{"compound": "a free-standing (110) film of 8 cation layers cut from tetragonal (P42/nmc) ZrO2", "system": "indexed on a 3.6 × 3.6 × 5.2 Å cell, with 2 H2O taken up on each face per 26 Å² cell", "method": "r2SCAN on r2SCAN+rVV10 geometries", "remark": "not checked against measurements", "energy above the monoclinic bulk (space group P21/c), with H2O referenced to the free molecule at 0 K [meV per cation]": 26.5, "polymorph energy of the bulk from which the slab was cut, measured from the monoclinic (P21/c) bulk [meV per cation]": 79.8}
{"compound": "t-HfO2 (101) slab in vacuum (P42/nmc, 5 cation layers)", "system": "Miller indices referred to a 3.6 × 3.6 × 5.2 Å cell, 2 H2O adsorbed per 45 Å² surface cell on each side", "method": "one-shot HSE06 on r2SCAN+rVV10 orbitals and geometries", "remark": "not checked against measurements; it may have no barrier to the lower form; only metastable", "energy above the monoclinic bulk (space group P21/c), with H2O referenced to the free molecule at 0 K [meV per cation]": 220.0}
{"compound": "a free-standing (010) film of 6 cation layers cut from monoclinic (P21/c) Hf0.5Zr0.5O2", "system": "Hf and Zr in alternate planes, with 2 H2O taken up on each face per 27 Å² cell", "method": "LDA on r2SCAN+rVV10 geometries", "remark": "not checked against measurements", "energy above the monoclinic bulk (space group P21/c), with H2O referenced to the free molecule at 0 K [meV per cation]": -147.4}